{"formula": "copper yttrium nitride (CuY3N)", "sg": "Pm-3m", "xc": "HSEsol", "DOS within ~0.2 eV of EF [states/eV per atom]": 1.161, "elastic stiffness constant C11 [GPa]": 87.42, "elastic stiffness constant C12 [GPa]": 92.89, "elastic stiffness constant C44 [GPa]": 30.14}
{"formula": "KRhF6", "sg": "R-3", "xc": "LDA", "DOS within ~0.2 eV of EF [states/eV per atom]": 0.794, "spin polarization around the Fermi energy [%]": -99.59, "largest atomic spin magnetic moment [μB]": 1.107}
{"formula": "YRhInAl4 intermetallic", "sg": "P4/mmm", "xc": "PBEsol", "DOS within ~0.2 eV of EF [states/eV per atom]": 0.257, "Hill-averaged shear modulus GH [GPa]": 60.82, "VRH Young's modulus [GPa]": 151.2, "elastic stiffness constant C11 [GPa]": 193.9, "elastic stiffness constant C12 [GPa]": 49.83, "elastic stiffness constant C13 [GPa]": 51.59}
{"formula": "SrAg3Ga2", "sg": "P6/mmm", "case": "on the lattice of SrPt3Ga2", "xc": "PBEsol", "DOS within ~0.2 eV of EF [states/eV per atom]": 0.510, "direction-averaged Drude plasma frequency [eV]": 5.699, "bare c-axis plasma frequency ωp,c [eV]": 7.237, "direction-averaged resistivity scaling figure of merit (ρ0λ) [10⁻¹⁶ Ω m²]": 11.90, "bulk resistivity × MFP, basal plane [10⁻¹⁶ Ω m²]": 13.42, "ρλ along the c-axis [10⁻¹⁶ Ω m²]": 9.707}